First-principles data

With HSE06, we obtain for a trivalent silicon defect bonded to three carbon atoms near the interface of SiO₂ on the polar faces of 4H-SiC (0.8 Å into the 4H-SiC from interface 1, the Si face, (0001), of 4H-SiC against SiO2, total charge 0, reaction: Si-H → bare Si + H on a nearby anion) (remark: one path at one site in one model; this method missed its lab check) a forward reaction barrier of 3.03 eV, a back-reaction barrier, Eb,rev of 0.06 eV and an energy of reaction (final minus initial state) of 2.97 eV.
Calculations on a Si dangling bond (backed by three Si) near the interface of HfO2 on Si(001) (0.7 Å into the Si from interface 2, the lower (001) face of Si against HfO2, total charge -1, reaction: Si-H + H in a bond of the channel → bare Si + H2) with HSE06 (remark: one path at one site in one model; only one step of a longer route, starting from an intermediate; this method missed its lab check) yield a forward reaction barrier of 0.98 eV.
Calculations on a Si•(O₂Si) dangling bond near the Si(111)/SiO₂ boundary (1.4 Å into the amorphous SiO2 from interface 1, total charge +1, reaction: Si-H + H in a bond of the channel → bare Si + H2) with r2SCAN (remark: one path at one site in one model; the reactants have a lower arrangement; the same calculation in HSE06 missed its lab check) yield a forward reaction barrier of 1.18 eV and an energy of reaction (final minus initial state) of 0.19 eV.
Calculations on near-interface oxygen vacancy in a-Y₂O₃/a-SiO₂ (0.7 Å into the amorphous Y2O3 from interface 1, total charge 0, reaction: the O vacancy + H2 → 2 H on its cations) with r2SCAN (remark: one path at one site in one model; the H2 is bound to the site; the start is hardly a minimum; not checked against measurements) yield a forward reaction barrier of 0.03 eV and an energy of reaction (final minus initial state) of -1.23 eV.
With LC-ωPBE, we obtain for a near-interface Ge dangling bond with three O back-bonds at GeO₂/Ge(001) (3.7 Å into the amorphous GeO2 from interface 2, total charge 0, reaction: Ge• + H2O → Ge-OH + H) (remark: one path at one site in one model; the released atom ends up bonded, not free; the reactants have a lower arrangement; not checked against measurements) a forward reaction barrier of 1.69 eV and an energy of reaction (final minus initial state) of 0.07 eV.
With RPBE, we obtain for an O vacancy in the near-interface region of amorphous Al₂O₃ on a single MoS₂ layer (6.2 Å into the amorphous Al2O3 from interface 1, total charge 0, reaction: the O vacancy + H2 → 2 H on its cations) (remark: one path at one site in one model; may include a change elsewhere in the stack; the H2 is bound to the site; the climb out of an intermediate well exceeds this barrier; more than one step, with one saddle converged; not checked against measurements) a forward reaction barrier of 0.13 eV.
With HISS, we obtain for an As dangling bond (backed by one Al, one Ga and one In) near the interface of Al2O3 on As-terminated In0.5Ga0.5As(001) (1.1 Å into the In0.5Ga0.5As from interface 1, the upper As-terminated (001) face of In0.5Ga0.5As against Al2O3, total charge 0, reaction: among the atoms of As-H + HF, a step that breaks As-H, Al-O and F-H and forms As-As, O-Al, O-Al, Al-O, Al-O and H-H) (remark: one path at one site in one model; a more direct path may be much lower; an end point may not be fully relaxed; may include a change elsewhere in the stack; not checked against measurements) a forward reaction barrier of 0.17 eV and a back-reaction barrier, Eb,rev of 1.65 eV.
Calculations on a normal Si-O bond in the near-interface region of SiO₂ on Si-strained Si₀.₇₅Ge₀.₂₅(001) (0.8 Å into the amorphous SiO2 from interface 1, total charge 0, reaction: Si-O + H2O → Si-OH + H-O) with RPBE (remark: one path at one site in one model; the bonds that change differ from those named; not checked against measurements) yield a forward reaction barrier of 1.96 eV, a back-reaction barrier, Eb,rev of 0.47 eV and an energy of reaction (final minus initial state) of 1.49 eV.
Calculations on an As dangling bond (backed by three Ga) near the interface of HfO2 on GaAs(110) (1.2 Å into the GaAs from interface 2, the lower (110) face of GaAs against HfO2, total charge +1, reaction: As-H → bare As + H in a nearby bond) with HSE06 (remark: one path at one site in one model; the bonds that change differ from those named; a carrier stays in the bands, so the reacting atoms have another charge; not checked against measurements) yield a forward reaction barrier of 1.44 eV, a back-reaction barrier, Eb,rev of 1.45 eV and an energy of reaction (final minus initial state) of -0.01 eV.
Calculations on near-interface oxygen vacancy in a-Hf₀.₅Zr₀.₅O₂/a-SiO₂ (5.4 Å into the amorphous SiO2 from interface 1, total charge 0, reaction: Si-Si + H2 → Si-H + H-Si) with r²SCAN+rVV10 (remark: one path at one site in one model; not checked against measurements) yield a forward reaction barrier of 3.27 eV.
With HSE06, we obtain for V_O near the interfaces of a HfO₂/SiO₂ bilayer on Si(001) (0.3 Å into the Si from interface 1, the upper (001) face of Si against SiO2, total charge 0, reaction: Si-Si + NH3 → Si-NH2 + H-Si) (remark: one path at one site in one model; the molecule starts bonded to another atom; not checked against measurements) a forward reaction barrier of 3.88 eV and an energy of reaction (final minus initial state) of 2.53 eV.
With HISS, we obtain for nitrogen vacancy (V_N) in the vicinity of the SiO₂/GaN(1-100) interface (6.2 Å into the GaN from interface 1, total charge +2, reaction: H in the N vacancy → the vacancy + H on a nearby anion) (remark: one path at one site in one model; a higher saddle may be missing; not checked against measurements) a forward reaction barrier of 2.51 eV and a back-reaction barrier, Eb,rev of 1.19 eV.